Simulation summary

Calculations on triclinic GaAlAg2S2Te2 in P1 with DFT (r2SCAN) yield a theoretical bandgap energy of 1.47 eV.
Calculations on cubic InFe2Sc in Fm-3m with hybrid DFT (HSE06) yield a theoretical bandgap energy of 0.00 eV.
With HSE03, we obtain for monoclinic ZrHfSb in C2/c a theoretical bandgap energy of 0.00 eV.
Calculations on tetragonal Na2KAsS4 in I-42m with hybrid DFT (HSE06) yield a theoretical bandgap energy of 3.23 eV.